First-principles data

Rb2SiH6 (Fm-3m) was studied in DFT-LDA, where its calculated smallest direct gap equals 2.376 eV.